Calculated properties

Hg2Sn2S3Te [P4mm] by DFT-PBEsol → reflectance at 589 nm 51.34 %, refractive index at 589 nm 3.766, extinction coefficient at 589 nm 2.870, refractive index at 193 nm 1.147, extinction coefficient at 193 nm 1.658
L12 PtNi₃ by DFT-r2SCAN → reflectance at 589 nm 69.36 %, refractive index at 589 nm 2.507, extinction coefficient at 589 nm 4.520, refractive index at 193 nm 1.332, extinction coefficient at 193 nm 1.661
Rb₂GeClBr₃ [Immm, no. 71], constrained to the Cs₂GeClBr₃ lattice by DFT-PBEsol (remark: doubtful) → reflectance at 589 nm 15.88 %, extinction coefficient at 589 nm 0.284
Sn₃Zn₃Se₅Te [P3m1, no. 156] by DFT-r2SCAN → reflectance at 589 nm 26.14 %, refractive index at 589 nm 2.954, extinction coefficient at 589 nm 0.603, refractive index at 193 nm 1.454, extinction coefficient at 193 nm 2.053
Mg3IrO6 [R-3] by DFT-PBEsol (remark: doubtful: two programs disagree under PBEsol) → reflectance at 589 nm 31.02 %, extinction coefficient at 589 nm 1.583, extinction coefficient at 193 nm 1.317
TaRh [Pm3̄m, no. 221] by LAK → reflectance at 589 nm 27.26 %, refractive index at 589 nm 1.514, extinction coefficient at 589 nm 1.416, refractive index at 193 nm 1.356, extinction coefficient at 193 nm 3.049
alpha-WB [I41/amd] by DFT-r2SCAN → reflectance at 589 nm 62.38 %, refractive index at 589 nm 3.717, extinction coefficient at 589 nm 4.156, refractive index at 193 nm 2.452, extinction coefficient at 193 nm 2.639
GeSn₆C [Amm2, no. 38] by DFT-r2SCAN → reflectance at 589 nm 39.42 %, refractive index at 589 nm 3.872, extinction coefficient at 589 nm 1.353, refractive index at 193 nm 0.789, extinction coefficient at 193 nm 2.209
Ru₄Pd₄Ni [I4/mmm, no. 139], +3% [001] uniaxial strain by DFT-PBEsol → reflectance at 589 nm 77.16 %, refractive index at 589 nm 2.617, refractive index at 193 nm 0.765, extinction coefficient at 193 nm 2.079
TiNbAl₆ [Cmme, no. 67], pressure: 8 GPa by DFT-r2SCAN → reflectance at 589 nm 52.63 %, extinction coefficient at 589 nm 2.731, refractive index at 193 nm 1.532, extinction coefficient at 193 nm 3.315
USb₂ (uranium diantimonide) [P4/nmm, no. 129], +1.5% [100] uniaxial strain by MS1 (remark: doubtful: the cells may be in different spin or electronic states, so their differences needn't come from the stated change) → reflectance at 589 nm 54.36 %, refractive index at 589 nm 3.288, extinction coefficient at 589 nm 3.229, refractive index at 193 nm 1.356, extinction coefficient at 193 nm 2.756
Pt5ZnAl2 [Cmmm], on the lattice of Ni5ZnAl2 by DFT-r2SCAN → reflectance at 589 nm 54.14 %, refractive index at 589 nm 4.462, extinction coefficient at 589 nm 3.015, refractive index at 193 nm 1.892, extinction coefficient at 193 nm 1.740
In3Ga5Sb5As3 [Pmm2] by DFT-PBEsol → reflectance at 589 nm 42.97 %, refractive index at 589 nm 4.093, extinction coefficient at 589 nm 1.664, extinction coefficient at 193 nm 2.163
Ta₃SBr₇ [Cm, no. 8], -1.5% [010] uniaxial strain by rev-vdW-DF2 → reflectance at 589 nm 25.70 %, refractive index at 589 nm 2.992, extinction coefficient at 589 nm 0.414, refractive index at 193 nm 2.612, extinction coefficient at 193 nm 1.654
AuBi₂S₃F [P2₁/m, no. 11], constrained to the AgBi₂S₃F lattice by DFT-PBEsol → reflectance at 589 nm 48.51 %, refractive index at 589 nm 3.892, extinction coefficient at 589 nm 2.510, refractive index at 193 nm 1.196, extinction coefficient at 193 nm 1.901
CoNi₃SiGe [P6̄m2, no. 187] by DFT-PBEsol → reflectance at 589 nm 49.65 %, refractive index at 589 nm 2.400, extinction coefficient at 589 nm 2.740, refractive index at 193 nm 2.149, extinction coefficient at 193 nm 2.430
CoCuAl₂ [I4/mmm, no. 139] by DFT-r2SCAN → reflectance at 589 nm 40.15 %, refractive index at 589 nm 2.895, extinction coefficient at 589 nm 2.044, refractive index at 193 nm 1.540, extinction coefficient at 193 nm 2.428
Ba₂YZrO₆ [C2/m, no. 12], biaxially strained by +1.5% in the (010) plane by DFT-r2SCAN → reflectance at 589 nm 6.115 %, refractive index at 589 nm 1.655, extinction coefficient at 589 nm 0.052, refractive index at 193 nm 2.618, extinction coefficient at 193 nm 0.899
Fe₅CoAl₂ [Pbam, no. 55], constrained to the Fe₅CoGa₂ lattice by DFT-r2SCAN → reflectance at 589 nm 64.59 %, refractive index at 589 nm 2.530, extinction coefficient at 589 nm 4.015, refractive index at 193 nm 1.590, extinction coefficient at 193 nm 1.891
RbCd4Bi3 [P4/mmm] by PBEsol+D3(BJ) → reflectance at 589 nm 53.90 %, refractive index at 589 nm 4.065, extinction coefficient at 589 nm 3.101, refractive index at 193 nm 0.546, extinction coefficient at 193 nm 1.782
W₂Si [P3̄1m, no. 162] by DFT-r2SCAN → reflectance at 589 nm 49.51 %, refractive index at 589 nm 4.482, refractive index at 193 nm 1.610, extinction coefficient at 193 nm 2.650
Zr4Ru [R-3m] by DFT-r2SCAN → reflectance at 589 nm 55.24 %, refractive index at 589 nm 3.788, refractive index at 193 nm 0.945, extinction coefficient at 193 nm 2.400
Ti₃RuRh₂ [P4/mmm, no. 123] by DFT-PBEsol → reflectance at 589 nm 50.18 %, refractive index at 193 nm 0.898, extinction coefficient at 193 nm 2.670
Ba₂CuO₃ [Immm, no. 71], biaxially strained by +1.2% in the (001) plane by DFT-r2SCAN → reflectance at 589 nm 12.71 %, refractive index at 589 nm 2.091, extinction coefficient at 589 nm 0.166, refractive index at 193 nm 2.091, extinction coefficient at 193 nm 0.613
Pt₅Al₆ [Immm, no. 71], constrained to the Ni₅Al₆ lattice by DFT-r2SCAN → reflectance at 589 nm 57.07 %, refractive index at 589 nm 2.084, extinction coefficient at 589 nm 3.147, refractive index at 193 nm 1.941, extinction coefficient at 193 nm 1.504
SnC6Si [Amm2], +2% uniaxial strain along [010], other dimensions held by r2SCAN+rVV10 (remark: doubtful: the k-mesh, or the interpolation on it, may be too coarse) → reflectance at 589 nm 12.31 %, refractive index at 589 nm 1.469, extinction coefficient at 589 nm 0.778
BaCo₂Cl₆ [P3̄1m, no. 162] by DFT-PBEsol → reflectance at 589 nm 12.23 %, refractive index at 589 nm 2.073, extinction coefficient at 589 nm 0.064, refractive index at 193 nm 2.096, extinction coefficient at 193 nm 0.659
HfSn₂ [Cmcm, no. 63] by DFT (LDA) → reflectance at 589 nm 57.68 %, refractive index at 589 nm 4.116, extinction coefficient at 589 nm 3.568, refractive index at 193 nm 0.745, extinction coefficient at 193 nm 2.756
CaZrPb₂O₆ [F4̄3m, no. 216], constrained to the CaTiPb₂O₆ lattice by HSE06+BSE → reflectance at 589 nm 16.35 %, refractive index at 589 nm 2.358
AuSbAs [P2₁3, no. 198], pressure: 1 GPa by DFT-r2SCAN → reflectance at 589 nm 59.44 %, refractive index at 589 nm 3.851, extinction coefficient at 589 nm 3.800, refractive index at 193 nm 1.156, extinction coefficient at 193 nm 2.025
YCuO₃ [R3̄c, no. 167] by DFT-r2SCAN (remark: doubtful: two programs disagree under PBEsol) → reflectance at 589 nm 30.11 %, extinction coefficient at 589 nm 1.541
LaScAl₂O₆ [P3̄m1, no. 164], +1.5% [112̄0] uniaxial strain by G0W0+BSE → reflectance at 589 nm 11.95 %, refractive index at 589 nm 2.056